DFT results

Compound  Theory  E − E_start [eV]
Si: silicon with 3 H added, structure 58434e  Ours   (PBEsol)  -0.70